According to r²SCAN+U, CuFeRh2O5 (P-6m2) has an average volume per atom of 11.3 Å^3/atom.
At the r²SCAN+U level, PtTiF4 (Cmcm) shows a computed E_gap of 0.00 eV.
At the r2SCAN level, YCo3Si (P4/nmm) shows an E_form of -0.42 eV per atom.
According to r²SCAN+rVV10, TeO2(0 1 1) surface (P212121) has a VBM depth below vacuum of 6.41 eV.
When SbAs (hexagonal, R-3m) is measured, the density is 6 g/cm³ (298 K). According to r²SCAN+rVV10, SbAs (Pbam) has a volumetric mass density of 5.94 g/cm³, an energy relative to the most stable decomposition products of 28 meV/atom, a cohesive energy E_c of 2.90 eV per atom and a DOS at the Fermi level of 0.04 per eV per atom.
At the r2SCAN level, TaFe7C(1 1 0) surface (Cmmm) shows a surface formation energy of 2.40 J m⁻².
At the HSE06 level, Mg3MnRu3Sb3O20 (Cmm2) shows a computed E_gap of 0.78 eV.
At the r2SCAN level, Ni5Zn(0 1 0) surface (Pmmn) shows a work function of 4.90 eV.
At the r²SCAN+U level, FeOsO4 (I41md) shows an E_form of -1.43 eV per atom.
At the HSE06 level, Co4Fe8V3O18(PO4)3 (C2) shows a mean altermagnetic spin-splitting energy calculated with the HSE06 hybrid functional of 0.238 eV.
At the r2SCAN level, MnPt2B (Cmcm) shows an E_form of -0.33 eV per atom.
At the r²SCAN+rVV10 level, ZrSi2S6 (P21/c) shows an E_form of -1.09 eV per atom.